crystal & case & functional & remark & onset of the O K-edge absorption (where the cross-section reaches 0.25 Mb, with 1 eV broadening, calibrated to ZnO's measured peak, mean over 34 sites) [eV] & onset of the O K-edge absorption (where the cross-section reaches 0.25 Mb, with 1 eV broadening, calibrated to ZnO's measured peak, lowest of 34 sites) [eV] & onset of the O K-edge absorption (where the cross-section reaches 0.25 Mb, with 1 eV broadening, calibrated to ZnO's measured peak, highest of 34 sites) [eV] & scatter (1σ) of the onset of the O K-edge absorption (over 34 sites) [eV] & onset of the O K-edge absorption (where the cross-section reaches 0.25 Mb, with 1 eV broadening, calibrated to ZnO's measured peak, mean over the 4 sites where it's bonded to 2 In and 1 Ga) [eV] & onset of the O K-edge absorption (where the cross-section reaches 0.25 Mb, with 1 eV broadening, calibrated to ZnO's measured peak, mean over the 3 sites where it's bonded to 2 In and 2 Zn) [eV] \\
\hline
amorphous InGaZnO4 (cooled at 270 K/ps) & O atom (of those within 4 Å) whose 1s level changes most at an O vacancy (charge +2) & r2SCAN with half a core hole & such values missed their lab check; a learned potential made the glass; some sites aren't minima in HSE06; some sites include a lasting rearrangement of the glass & 531.85 & 530.31 & 532.87 & 0.66 & 531.21 & 531.66 \\